Computed values

crystal & space group & method & incompressibility [GPa] \\
\hline
Y3Mg3N & Fd-3m & r2SCAN & 64 \\
Zn10MgLa & Pmmm & r2SCAN & 79 \\
TiSc5As6 & C2/m & r2SCAN & 97 \\
In2ZnTi & P4/mmm & r2SCAN & 94 \\
AlPt3Y2Si4 & P-4m2 & r2SCAN & 151 \\
TaScS4 & P2/m & r2SCAN+rVV10 & 39 \\
C8H6AgN3 & P21/c & r2SCAN+rVV10 & 20 \\
RuCo2YC & P4/mmm & r2SCAN & 172 \\